Relaxed structures from a DFT study of interstitial O at the Si core of the Frank partial of vacancy type in SiC (P63mc)

They can include metastable forms and reference structures, such as a clean host or a free molecule. Learned potentials proposed many of the starting structures, and made any amorphous part.

The defect in the perfect supercell (C384OSi384, charge -1, net moment 1 μB), relaxed in r2SCAN:
769
Lattice="15.992 -20.1532 0 15.992 20.1532 0 0 0 12.3107" pbc="T T T"
C 10.654 -13.218 0.001
C 21.323 -13.227 -0.001
C 8.881 -10.698 0.002
C 14.214 -10.698 0
C 19.546 -10.698 0
Si 10.659 -10.075 0.001
Si 15.991 -10.076 -0.001
Si 21.322 -10.077 0.001
C 10.66 -8.187 0.001
C 15.992 -8.187 0.001
C 21.323 -8.188 0.002
Si 7.108 -7.559 0.002
Si 12.438 -7.557 0.001
Si 17.768 -7.557 0.001
Si 23.1 -7.557 0.003
C 7.111 -5.666 0.003
C 12.439 -5.662 0.001
C 17.769 -5.662 0.002
C 23.099 -5.663 0.005
Si 5.333 -5.044 0.002
Si 10.662 -5.039 0.002
Si 15.992 -5.039 0.002
Si 21.323 -5.039 0.004
Si 26.655 -5.037 0.006
C 5.339 -3.156 0.003
C 10.663 -3.151 0.001
C 15.992 -3.15 0.002
C 21.322 -3.15 0.004
C 26.653 -3.151 0.008
Si 3.559 -2.529 0.002
Si 8.886 -2.52 0.001
Si 14.215 -2.52 0.002
Si 19.546 -2.519 0.003
Si 24.879 -2.517 0.006
C 3.577 -0.632 0.008
C 8.888 -0.626 0.001
C 14.215 -0.625 0.001
C 19.543 -0.625 0.003
C 24.872 -0.624 0.007
Si 5.339 -0.005 0.003
Si 10.662 -0.002 0.001
Si 15.991 -0.002 0.002
Si 21.321 -0.001 0.004
Si 26.658 0 0.003
C 10.663 1.887 0
C 15.99 1.887 0.002
C 21.317 1.888 0.003
C 26.626 1.892 0.013
Si 12.438 2.518 0.001
Si 17.767 2.518 0.002
Si 23.095 2.518 0.003
Si 28.393 2.546 -0.001
C 7.109 4.413 -0.001
C 12.438 4.412 0.002
C 17.767 4.412 0.002
C 23.095 4.414 0.002
C 28.416 4.439 0.009
Si 10.661 5.036 0.001
Si 15.991 5.036 0.002
Si 21.32 5.037 0.002
Si 26.645 5.046 0.003
C 10.66 6.924 0.001
C 15.99 6.923 0.003
C 21.319 6.925 0.002
Si 8.883 7.556 0.001
Si 14.213 7.555 0.002
Si 19.544 7.555 0.003
Si 24.872 7.56 0.001
C 14.214 9.448 0.003
C 19.544 9.449 0.003
C 8.883 9.45 0.002
Si 10.66 10.074 0.003
Si 15.991 10.072 0.004
Si 21.321 10.073 0.003
C 10.659 11.961 0.004
C 15.992 11.957 0.005
C 21.324 11.959 0.004
Si 12.437 12.591 0.005
Si 17.769 12.589 0.004
C 12.436 14.481 0.009
C 17.772 14.478 0.004
Si 15.993 15.105 0.007
C 15.994 16.983 0.008
Si 14.199 17.597 0.033
C 16.045 -18.193 0.089
C 30.156 -0.717 0.098
C 15.091 -15.73 1.538
Si 13.316 -15.105 1.54
Si 18.656 -15.116 1.534
C 13.323 -13.216 1.54
C 18.657 -13.225 1.537
Si 11.546 -12.592 1.539
Si 16.879 -12.596 1.535
C 11.548 -10.697 1.54
C 16.88 -10.699 1.538
C 22.211 -10.701 1.539
Si 7.994 -10.077 1.541
Si 13.326 -10.076 1.539
Si 18.657 -10.076 1.539
C 7.996 -8.189 1.542
C 13.326 -8.186 1.54
C 18.657 -8.187 1.54
C 23.987 -8.19 1.542
Si 9.772 -7.557 1.54
Si 15.103 -7.556 1.539
Si 20.434 -7.557 1.541
Si 25.765 -7.558 1.543
C 9.774 -5.663 1.541
C 15.104 -5.662 1.54
C 20.434 -5.662 1.542
C 25.764 -5.665 1.545
Si 7.997 -5.04 1.541
Si 13.327 -5.039 1.54
Si 18.658 -5.039 1.541
Si 23.989 -5.038 1.544
C 2.668 -3.157 1.542
C 8 -3.152 1.541
C 13.328 -3.15 1.54
C 18.657 -3.15 1.542
C 23.986 -3.151 1.545
Si 6.222 -2.521 1.541
Si 11.55 -2.52 1.54
Si 16.881 -2.519 1.541
Si 22.211 -2.519 1.543
C 0.889 -0.632 1.541
C 6.228 -0.627 1.542
C 11.551 -0.625 1.54
C 16.879 -0.625 1.541
C 22.206 -0.625 1.543
Si 2.659 -0.011 1.534
Si 8 -0.002 1.54
Si 13.327 -0.002 1.54
Si 18.656 -0.001 1.541
Si 23.985 -0.001 1.544
C 2.676 1.884 1.535
C 7.999 1.887 1.538
C 13.327 1.887 1.54
C 18.654 1.887 1.541
C 23.974 1.888 1.546
C 29.298 1.882 1.534
Si 4.448 2.515 1.536
Si 9.774 2.518 1.539
Si 15.102 2.518 1.54
Si 20.431 2.518 1.542
Si 25.751 2.519 1.544
C 4.444 4.413 1.536
C 9.774 4.413 1.54
C 15.102 4.412 1.541
C 20.43 4.413 1.541
C 25.756 4.417 1.542
Si 7.996 5.036 1.538
Si 13.326 5.036 1.54
Si 18.655 5.036 1.541
Si 23.983 5.038 1.541
C 7.996 6.925 1.539
C 13.325 6.924 1.541
C 18.655 6.924 1.542
C 23.983 6.928 1.541
Si 6.218 7.557 1.538
Si 11.548 7.555 1.54
Si 16.879 7.555 1.542
Si 22.208 7.557 1.541
C 11.548 9.449 1.542
C 16.879 9.448 1.543
C 22.209 9.451 1.542
Si 7.995 10.075 1.541
Si 13.325 10.073 1.543
Si 18.656 10.073 1.542
C 13.325 11.958 1.545
C 18.657 11.959 1.543
Si 15.103 12.59 1.545
Si 20.434 12.593 1.542
C 15.102 14.478 1.547
C 20.436 14.486 1.541
Si 18.657 15.111 1.541
Si 16.878 17.633 1.542
Si 15.071 -17.626 1.56
C 29.306 -3.189 1.568
Si 27.539 -2.525 1.551
C 27.522 -0.63 1.558
Si 29.304 -0.025 1.566
Si 13.321 15.096 1.556
C 15.986 -18.268 3.074
Si 17.764 -17.638 3.067
C 17.766 -15.739 3.071
Si 15.987 -15.114 3.073
C 10.658 -13.224 3.078
C 15.991 -13.223 3.075
C 21.323 -13.227 3.076
Si 14.214 -12.592 3.077
Si 19.545 -12.596 3.075
C 8.883 -10.7 3.079
C 14.215 -10.696 3.078
C 19.546 -10.7 3.077
Si 10.66 -10.076 3.079
Si 15.992 -10.075 3.077
Si 21.322 -10.077 3.078
C 10.661 -8.187 3.079
C 15.992 -8.186 3.078
C 21.322 -8.188 3.08
Si 7.106 -7.557 3.08
Si 12.438 -7.556 3.078
Si 17.769 -7.556 3.079
Si 23.099 -7.557 3.081
C 7.108 -5.663 3.08
C 12.439 -5.662 3.079
C 17.769 -5.662 3.08
C 23.099 -5.663 3.083
Si 5.33 -5.039 3.08
Si 10.662 -5.039 3.079
Si 15.992 -5.039 3.079
Si 21.323 -5.039 3.081
Si 26.652 -5.042 3.087
C 5.332 -3.152 3.079
C 10.663 -3.151 3.079
C 15.992 -3.15 3.08
C 21.321 -3.15 3.082
C 26.648 -3.155 3.09
Si 3.552 -2.52 3.079
Si 8.886 -2.52 3.079
Si 14.216 -2.519 3.079
Si 19.546 -2.519 3.081
Si 24.875 -2.52 3.086
C 3.557 -0.626 3.078
C 8.889 -0.625 3.079
C 14.215 -0.625 3.079
C 19.542 -0.625 3.081
C 24.866 -0.625 3.087
C 30.201 -0.631 3.103
Si 5.331 -0.004 3.077
Si 10.663 -0.002 3.079
Si 15.991 -0.002 3.079
Si 21.32 -0.001 3.082
Si 26.644 -0.002 3.088
C 5.336 1.886 3.076
C 10.664 1.887 3.078
C 15.99 1.887 3.079
C 21.315 1.888 3.082
C 26.641 1.889 3.082
Si 7.11 2.517 3.076
Si 12.438 2.518 3.079
Si 17.766 2.518 3.08
Si 23.092 2.519 3.082
Si 28.42 2.517 3.077
C 7.109 4.413 3.077
C 12.438 4.412 3.079
C 17.766 4.412 3.08
C 23.093 4.414 3.08
C 28.423 4.416 3.078
Si 5.33 5.036 3.075
Si 10.661 5.036 3.078
Si 15.99 5.036 3.08
Si 21.319 5.037 3.08
Si 26.648 5.038 3.078
C 10.661 6.924 3.079
C 15.99 6.924 3.08
C 21.319 6.925 3.08
Si 8.883 7.556 3.078
Si 14.214 7.555 3.08
Si 19.543 7.556 3.08
Si 24.874 7.558 3.079
C 8.883 9.45 3.079
C 14.214 9.448 3.081
C 19.544 9.45 3.081
Si 10.659 10.073 3.081
Si 15.991 10.073 3.082
Si 21.321 10.075 3.08
C 10.658 11.959 3.083
C 15.992 11.959 3.083
C 21.322 11.963 3.081
Si 12.436 12.588 3.087
Si 17.768 12.594 3.082
C 12.432 14.475 3.093
C 17.769 14.486 3.082
Si 15.99 15.113 3.083
C 15.991 16.998 3.085
Si 14.21 17.626 3.09
Si 15.99 20.143 3.074
Si 15.099 -17.636 4.607
C 15.099 -15.736 4.61
Si 13.322 -15.115 4.614
Si 18.654 -15.117 4.612
C 13.325 -13.222 4.615
C 18.657 -13.225 4.613
Si 11.548 -12.594 4.617
Si 16.88 -12.592 4.613
C 11.549 -10.698 4.617
C 16.881 -10.697 4.615
C 22.211 -10.701 4.617
Si 7.994 -10.077 4.618
Si 13.326 -10.075 4.616
Si 18.657 -10.075 4.615
C 7.995 -8.188 4.618
C 13.326 -8.185 4.617
C 18.657 -8.186 4.617
C 23.987 -8.19 4.62
Si 9.772 -7.557 4.618
Si 15.103 -7.556 4.617
Si 20.434 -7.557 4.619
Si 25.764 -7.559 4.622
C 9.773 -5.662 4.618
C 15.104 -5.661 4.618
C 20.434 -5.662 4.62
C 25.762 -5.666 4.625
Si 7.995 -5.039 4.618
Si 13.327 -5.039 4.618
Si 18.658 -5.039 4.619
Si 23.987 -5.039 4.623
C 2.665 -3.152 4.62
C 7.998 -3.151 4.618
C 13.328 -3.15 4.618
C 18.657 -3.15 4.619
C 23.985 -3.151 4.624
C 29.315 -3.155 4.631
Si 6.219 -2.52 4.618
Si 11.551 -2.52 4.618
Si 16.88 -2.52 4.619
Si 22.21 -2.519 4.622
Si 27.541 -2.519 4.627
C 0.887 -0.624 4.622
C 6.223 -0.626 4.616
C 11.552 -0.625 4.617
C 16.879 -0.625 4.619
C 22.205 -0.625 4.622
C 27.536 -0.624 4.626
Si 2.663 -0.003 4.616
Si 7.997 -0.002 4.616
Si 13.327 -0.002 4.618
Si 18.655 -0.001 4.619
Si 23.983 -0.001 4.623
Si 29.318 -0.001 4.63
C 2.666 1.888 4.607
C 8.001 1.887 4.614
C 13.327 1.887 4.618
C 18.652 1.887 4.619
C 23.979 1.889 4.62
C 29.311 1.891 4.615
Si 4.442 2.517 4.612
Si 9.774 2.518 4.616
Si 15.102 2.518 4.618
Si 20.429 2.518 4.619
Si 25.758 2.52 4.62
C 4.442 4.414 4.613
C 9.774 4.413 4.617
C 15.102 4.412 4.619
C 20.429 4.413 4.619
C 25.757 4.416 4.617
Si 7.996 5.036 4.616
Si 13.326 5.036 4.618
Si 18.654 5.036 4.619
Si 23.983 5.038 4.618
C 7.996 6.925 4.617
C 13.325 6.924 4.619
C 18.654 6.924 4.619
C 23.984 6.927 4.618
Si 6.219 7.557 4.615
Si 11.549 7.556 4.618
Si 16.879 7.556 4.619
Si 22.209 7.557 4.619
C 11.549 9.449 4.62
C 16.879 9.449 4.62
C 22.209 9.452 4.619
Si 7.995 10.075 4.618
Si 13.326 10.073 4.621
Si 18.656 10.075 4.62
C 13.326 11.958 4.623
C 18.657 11.962 4.62
Si 15.103 12.594 4.622
Si 20.433 12.595 4.619
C 15.102 14.487 4.624
C 20.434 14.489 4.619
Si 13.324 15.112 4.627
Si 18.655 15.115 4.62
Si 16.877 17.636 4.623
C 15.991 -18.26 6.128
Si 17.768 -17.635 6.147
Si 15.988 -15.107 6.147
C 15.992 -13.217 6.149
C 5.339 1.887 6.148
C 17.767 -15.735 6.151
C 10.657 -13.223 6.155
C 21.323 -13.226 6.153
Si 14.214 -12.59 6.153
Si 19.545 -12.593 6.151
C 8.882 -10.699 6.156
C 14.215 -10.695 6.154
C 19.546 -10.698 6.154
Si 10.66 -10.075 6.156
Si 15.992 -10.075 6.154
Si 21.322 -10.077 6.155
C 10.661 -8.186 6.156
C 15.992 -8.186 6.156
C 21.322 -8.188 6.157
Si 7.106 -7.557 6.157
Si 12.438 -7.556 6.156
Si 17.769 -7.556 6.156
Si 23.099 -7.557 6.159
C 7.108 -5.663 6.157
C 12.439 -5.662 6.156
C 17.769 -5.662 6.157
C 23.098 -5.663 6.161
Si 5.329 -5.039 6.158
Si 10.662 -5.039 6.156
Si 15.992 -5.039 6.157
Si 21.323 -5.039 6.159
Si 26.653 -5.038 6.163
C 5.332 -3.151 6.157
C 10.663 -3.15 6.156
C 15.992 -3.15 6.157
C 21.321 -3.15 6.16
C 26.652 -3.151 6.165
Si 3.551 -2.518 6.16
Si 8.886 -2.52 6.156
Si 14.216 -2.519 6.157
Si 19.545 -2.519 6.159
Si 24.876 -2.518 6.163
C 3.557 -0.624 6.155
C 8.889 -0.625 6.154
C 14.215 -0.625 6.157
C 19.542 -0.625 6.159
C 24.871 -0.624 6.161
C 30.205 -0.621 6.166
Si 0.003 0.001 6.171
Si 5.331 -0.003 6.154
Si 10.663 -0.002 6.155
Si 15.991 -0.002 6.157
Si 21.319 -0.001 6.16
Si 26.65 0.001 6.164
C 10.663 1.887 6.155
C 15.99 1.887 6.157
C 21.314 1.888 6.157
C 26.644 1.892 6.156
Si 7.111 2.518 6.152
Si 12.438 2.518 6.156
Si 17.766 2.518 6.158
Si 23.091 2.519 6.157
Si 28.426 2.522 6.157
C 7.109 4.413 6.153
C 12.438 4.412 6.157
C 17.766 4.412 6.158
C 23.093 4.415 6.156
C 28.423 4.42 6.15
Si 5.331 5.037 6.152
Si 10.661 5.036 6.156
Si 15.99 5.036 6.158
Si 21.319 5.037 6.157
Si 26.648 5.039 6.155
C 10.661 6.925 6.157
C 15.99 6.923 6.158
C 21.319 6.926 6.157
Si 8.883 7.556 6.156
Si 14.214 7.555 6.158
Si 19.543 7.556 6.157
Si 24.874 7.558 6.156
C 14.214 9.448 6.159
C 19.544 9.45 6.158
C 8.884 9.451 6.157
Si 10.66 10.075 6.158
Si 15.991 10.074 6.159
Si 21.321 10.075 6.157
C 10.66 11.962 6.16
C 15.992 11.96 6.16
C 21.322 11.963 6.157
Si 12.437 12.593 6.161
Si 17.768 12.595 6.159
C 12.436 14.485 6.164
C 17.768 14.488 6.159
Si 15.991 15.118 6.163
C 15.992 17.004 6.165
Si 14.215 17.637 6.169
Si 15.109 -17.605 7.655
C 15.093 -15.712 7.677
Si 13.319 -15.1 7.686
Si 18.66 -15.108 7.688
C 13.322 -13.212 7.69
C 18.659 -13.219 7.688
Si 11.546 -12.59 7.694
Si 16.879 -12.592 7.691
C 11.547 -10.695 7.695
C 16.88 -10.696 7.693
C 22.211 -10.701 7.694
Si 7.994 -10.077 7.695
Si 13.325 -10.075 7.694
Si 18.657 -10.076 7.693
C 7.996 -8.188 7.695
C 13.326 -8.186 7.695
C 18.657 -8.187 7.695
C 23.987 -8.189 7.698
Si 9.772 -7.557 7.695
Si 15.103 -7.556 7.695
Si 20.434 -7.557 7.696
Si 25.765 -7.557 7.699
C 9.774 -5.662 7.695
C 15.104 -5.661 7.696
C 20.434 -5.662 7.698
C 25.764 -5.663 7.702
Si 7.997 -5.039 7.695
Si 13.327 -5.039 7.695
Si 18.657 -5.039 7.697
Si 23.989 -5.037 7.7
C 2.666 -3.152 7.699
C 8 -3.152 7.695
C 13.328 -3.15 7.696
C 18.656 -3.15 7.697
C 29.318 -3.159 7.703
C 23.987 -3.15 7.701
Si 6.221 -2.521 7.695
Si 11.55 -2.52 7.695
Si 16.88 -2.519 7.697
Si 22.211 -2.519 7.699
Si 27.545 -2.515 7.705
C 0.887 -0.614 7.711
C 6.228 -0.626 7.69
C 11.551 -0.625 7.695
C 16.879 -0.625 7.697
C 22.207 -0.625 7.698
C 27.537 -0.62 7.7
Si 2.66 -0.002 7.698
Si 7.999 -0.002 7.692
Si 13.327 -0.002 7.695
Si 18.655 -0.001 7.697
Si 23.986 0 7.701
Si 29.318 0.008 7.702
C 2.686 1.892 7.677
C 8 1.887 7.692
C 13.326 1.887 7.695
C 18.653 1.887 7.697
C 23.973 1.889 7.693
C 29.314 1.903 7.695
Si 4.45 2.517 7.684
Si 9.774 2.518 7.694
Si 15.102 2.518 7.696
Si 20.43 2.518 7.697
Si 25.749 2.52 7.691
C 4.447 4.416 7.689
C 9.774 4.413 7.694
C 15.102 4.412 7.696
C 20.43 4.413 7.697
C 25.756 4.418 7.692
Si 7.996 5.037 7.693
Si 13.326 5.036 7.696
Si 18.655 5.036 7.697
Si 23.983 5.039 7.695
C 7.996 6.926 7.694
C 13.325 6.924 7.696
C 18.655 6.924 7.696
C 23.983 6.928 7.695
Si 6.218 7.557 7.693
Si 11.549 7.556 7.696
Si 16.879 7.555 7.697
Si 22.208 7.557 7.695
C 11.549 9.449 7.697
C 16.879 9.448 7.697
C 22.209 9.451 7.695
Si 7.995 10.076 7.696
Si 13.326 10.074 7.698
Si 18.656 10.074 7.697
C 13.326 11.96 7.699
C 18.657 11.96 7.697
Si 15.103 12.593 7.699
Si 20.433 12.595 7.697
C 15.103 14.484 7.699
C 20.435 14.488 7.697
Si 13.326 15.111 7.702
Si 18.656 15.115 7.699
Si 16.878 17.651 7.708
C 16.043 -18.17 9.121
Si 17.784 -17.608 9.2
C 17.782 -15.715 9.227
Si 15.989 -15.116 9.228
C 10.654 -13.217 9.233
C 15.992 -13.22 9.228
C 21.323 -13.226 9.231
Si 14.213 -12.593 9.232
Si 19.545 -12.593 9.23
C 8.881 -10.698 9.234
C 14.214 -10.696 9.233
C 19.546 -10.698 9.232
Si 10.659 -10.075 9.234
Si 15.991 -10.076 9.232
Si 21.322 -10.076 9.233
C 10.66 -8.186 9.234
C 15.992 -8.186 9.234
C 21.323 -8.188 9.235
Si 7.107 -7.559 9.234
Si 12.438 -7.556 9.234
Si 17.769 -7.557 9.234
Si 23.1 -7.557 9.236
C 7.111 -5.665 9.234
C 12.439 -5.662 9.234
C 17.769 -5.662 9.235
C 23.099 -5.663 9.238
Si 5.333 -5.043 9.235
Si 10.662 -5.039 9.234
Si 15.992 -5.039 9.235
Si 21.323 -5.038 9.237
Si 26.655 -5.035 9.241
C 5.339 -3.156 9.234
C 10.663 -3.151 9.234
C 15.992 -3.15 9.235
C 21.322 -3.15 9.237
C 26.655 -3.148 9.243
Si 3.559 -2.526 9.236
Si 8.886 -2.52 9.234
Si 14.215 -2.52 9.235
Si 19.546 -2.519 9.236
Si 24.88 -2.516 9.24
C 30.189 -0.651 9.21
C 3.576 -0.631 9.226
C 8.888 -0.625 9.232
C 14.215 -0.625 9.235
C 19.543 -0.625 9.236
C 24.874 -0.622 9.238
Si 5.339 -0.004 9.228
Si 10.662 -0.002 9.233
Si 15.991 -0.001 9.235
Si 21.321 -0.001 9.237
Si 26.661 0.003 9.249
C 5.339 1.887 9.227
C 10.663 1.887 9.233
C 15.99 1.887 9.235
C 21.317 1.888 9.236
C 26.623 1.894 9.222
Si 7.11 2.518 9.231
Si 12.438 2.518 9.234
Si 17.767 2.518 9.236
Si 23.094 2.519 9.235
Si 28.389 2.549 9.222
C 7.11 4.413 9.232
C 12.438 4.412 9.235
C 17.766 4.412 9.235
C 23.095 4.415 9.235
C 28.417 4.442 9.218
Si 5.331 5.037 9.229
Si 10.661 5.036 9.234
Si 15.99 5.036 9.235
Si 21.32 5.037 9.235
Si 26.646 5.047 9.23
C 10.66 6.925 9.234
C 15.99 6.923 9.235
C 21.319 6.926 9.235
Si 8.883 7.556 9.233
Si 14.214 7.555 9.235
Si 19.544 7.556 9.235
Si 24.872 7.561 9.234
C 14.214 9.448 9.236
C 19.544 9.449 9.235
C 8.883 9.451 9.235
Si 10.66 10.075 9.236
Si 15.991 10.073 9.236
Si 21.321 10.074 9.234
C 10.66 11.962 9.238
C 15.992 11.959 9.237
C 21.324 11.96 9.234
Si 12.438 12.593 9.238
Si 17.769 12.591 9.236
C 12.437 14.484 9.24
C 17.771 14.481 9.237
Si 15.993 15.11 9.238
C 15.997 16.989 9.24
Si 14.219 17.628 9.248
Si 15.993 -20.1 9.314
Si 15.069 -17.664 10.714
C 15.097 -15.729 10.762
Si 13.322 -15.116 10.769
Si 18.662 -15.106 10.764
C 13.321 -13.22 10.77
C 18.66 -13.218 10.77
Si 11.546 -12.592 10.772
Si 16.878 -12.595 10.769
C 11.547 -10.696 10.773
C 16.88 -10.698 10.771
C 22.211 -10.701 10.772
Si 7.993 -10.076 10.773
Si 13.325 -10.076 10.772
Si 18.657 -10.077 10.772
C 7.995 -8.188 10.774
C 13.326 -8.186 10.773
C 18.657 -8.187 10.773
C 23.987 -8.189 10.775
Si 9.772 -7.557 10.773
Si 15.103 -7.557 10.773
Si 20.434 -7.557 10.774
Si 25.765 -7.557 10.776
C 9.774 -5.663 10.773
C 15.104 -5.662 10.773
C 20.434 -5.662 10.775
C 25.764 -5.664 10.778
Si 7.997 -5.04 10.773
Si 13.327 -5.039 10.773
Si 18.658 -5.039 10.774
Si 23.99 -5.037 10.777
C 2.691 -3.189 10.775
C 8 -3.152 10.773
C 13.327 -3.15 10.773
C 18.657 -3.15 10.775
C 23.988 -3.15 10.778
C 29.317 -3.164 10.784
Si 6.222 -2.522 10.773
Si 11.55 -2.52 10.773
Si 16.881 -2.52 10.774
Si 22.212 -2.519 10.776
Si 27.55 -2.502 10.782
C 0.995 -0.717 10.777
C 6.227 -0.627 10.771
C 11.551 -0.625 10.773
C 16.879 -0.625 10.774
C 22.208 -0.624 10.776
C 27.552 -0.613 10.783
Si 2.692 -0.026 10.772
Si 7.999 -0.003 10.772
Si 13.326 -0.002 10.773
Si 18.656 -0.001 10.774
Si 23.988 -0.001 10.777
Si 29.385 0.055 10.817
C 2.671 1.881 10.753
C 8 1.887 10.771
C 13.326 1.887 10.773
C 18.654 1.887 10.774
C 23.978 1.889 10.775
C 29.193 1.984 10.762
Si 4.444 2.515 10.764
Si 9.774 2.518 10.772
Si 15.102 2.518 10.774
Si 20.431 2.518 10.775
Si 25.757 2.52 10.773
C 4.446 4.414 10.768
C 9.774 4.413 10.772
C 15.102 4.412 10.774
C 20.431 4.413 10.774
C 25.76 4.419 10.772
Si 7.996 5.036 10.771
Si 13.325 5.036 10.774
Si 18.655 5.036 10.774
Si 23.985 5.038 10.773
C 7.996 6.925 10.772
C 13.325 6.924 10.774
C 18.655 6.924 10.774
C 23.983 6.928 10.773
Si 6.218 7.557 10.771
Si 11.548 7.556 10.774
Si 16.879 7.555 10.774
Si 22.208 7.557 10.774
C 11.548 9.449 10.775
C 16.879 9.448 10.775
C 22.209 9.451 10.774
Si 7.995 10.076 10.774
Si 13.325 10.073 10.775
Si 18.656 10.073 10.775
C 13.325 11.959 10.777
C 18.659 11.958 10.775
Si 15.103 12.592 10.777
Si 20.438 12.588 10.774
C 15.103 14.481 10.777
C 20.445 14.475 10.774
Si 13.326 15.11 10.78
Si 18.669 15.095 10.776
Si 16.911 17.597 10.776
O 31.152 0.736 10.873
Si 17.806 -17.626 12.295
C 17.776 -15.731 12.301
Si 15.984 -15.123 12.298
C 15.991 -13.226 12.309
Si 14.213 -12.595 12.308
Si 19.545 -12.594 12.309
C 5.336 1.886 12.307
Si 7.109 2.517 12.309
Si 5.331 5.036 12.308
Si 15.963 20.113 12.263
